MS-B86bl run on Ir2Si [Fm-3m] finished: cell volume per atom = 14.6 Å3/atom